Simulation summary

compound	symmetry	method	remark	energy of mixing from Ge2Sb2SeTe4 and Sn2Sb2SeTe4 in the Cm structure [meV/atom]
SnGeSb2SeTe4	Cm	DFT-PBEsol	doubtful: the cell and its end members may not have kept one structure	7.638